Crystal & Space group & Functional & Result \\
\hline
VOF & Pnma & r2SCAN+U & zz component of the V electric-field-gradient tensor in its principal axis system -3.98 ×10²¹ V/m²; η$_{Q}$(V) 0.77; absolute value of the nuclear quadrupole coupling constant of vanadium 5.00 MHz; frequency of the uppermost V NQR line 1.01 MHz; zz component of the O electric-field-gradient tensor in its principal axis system 1.44 ×10²¹ V/m²; η$_{Q}$(O) 0.86 \\
HoRu2P2 & I4/mmm & r2SCAN & bare conduction-electron plasma energy E$_{p}$ 4.39 eV; lowest bare plasma energy over all polarisations 3.80 eV; lowest bulk plasmon energy 20.93 eV; total solar absorptance of an opaque surface 48 %; light transmittance τ$_{v}$ of a 10 nm layer 32 %; width of the photon-energy range with hyperbolic dispersion 0.00 eV \\
BaMoOF4 & Pbcm & r2SCAN+U & ratio of bulk modulus to shear modulus 2.05; speed of sound (longitudinal) 3.99 km/s; sound velocity v$_{T}$ (shear mode) 2.17 km/s; Debye velocity 2.42 km/s; Debye characteristic temperature 293 K; κ$_{L}$,min 0.76 W/m-K \\
CuNb2O6 & Pbcn & r2SCAN & 11 component of the elastic stiffness tensor in Voigt notation 211 GPa; 12 component of the elastic stiffness tensor in Voigt notation 114 GPa; 13 component of the elastic stiffness tensor in Voigt notation 76.6 GPa; 22 component of the elastic stiffness tensor in Voigt notation 271 GPa; 23 component of the elastic stiffness tensor in Voigt notation 74.7 GPa; 33 component of the elastic stiffness tensor in Voigt notation 196 GPa \\
triclinic CaZn$_{3}$V$_{4}$O$_{12}$ & P$\bar{1}$ & r2SCAN+U & 45 component of the elastic stiffness tensor in Voigt notation -5.9 GPa; 46 component of the elastic stiffness tensor in Voigt notation -7.4 GPa; 56 component of the elastic stiffness tensor in Voigt notation 16.0 GPa \\
trigonal Cs$_{3}$Cd$_{2}$InBr$_{8}$ & P$\bar{3}$m1 & r2SCAN+rVV10 shifted to the HSE06 gap & index of refraction at 589 nm for light polarized perpendicular to the c-axis 1.94; refractive index n$_{c}$ at 589 nm 2.03 \\
orthorhombic Sc$_{3}$Rh$_{3}$Ga$_{8}$ & Immm & r2SCAN & average Bader volume per Sc atom 11.9 Å^3; average Bader volume per Rh atom 19.1 Å^3; average Bader volume per Ga atom 17.6 Å^3 \\
monoclinic PbOsBr$_{6}$ & C2/c & r2SCAN+rVV10 & average Bader volume per Pb atom 24.5 Å^3; average Bader volume per Os atom 15.3 Å^3; average Bader volume per Br atom 31.7 Å^3 \\
CaYAg2 & P4/mmm & r2SCAN & average interband ε₂ between 800 and 2500 nm 16 \\
RbCm2F8 & C2/m & r2SCAN & total magnetization 13 μB per formula unit; magnetization 0.89 T; spin polarization at the Fermi level 100 % \\
NaCuScCl5 & C2/c & r2SCAN & d$_{NN}$(Cu–Cl) 2.28 Å; d$_{NN}$(Sc–Cl) 2.48 Å; d$_{NN}$(Na–Cl) 2.76 Å \\
orthorhombic Li$_{5}$NiF$_{8}$ & Cmmm & r2SCAN+U & d$_{NN}$(Ni–F) 1.81 Å; d$_{NN}$(Li–F) 1.95 Å \\
triclinic Y$_{5}$GaS$_{9}$ & P$\bar{1}$ & r2SCAN with spin–orbit coupling & valence-band spin splitting 0.00 meV; valence-band spin-splitting constant 0.00 eV Å; spin-orbit-induced spin splitting in the conduction band 0.00 meV; conduction-band spin-splitting coefficient α 0.00 eV Å \\
tetragonal BaMgPd & P4/nmm & r2SCAN & ε$_{1}$ at 633 nm -5.3; optical dielectric constant (imaginary part, 633 nm) 10 \\
orthorhombic V$_{2}$Pt & Fmmm & r2SCAN & average interband ε₂ between 800 and 2500 nm 38 \\
monoclinic MgSc$_{5}$Se$_{6}$ & C2/m & r2SCAN & average volume per atom 20.4 Å3/atom \\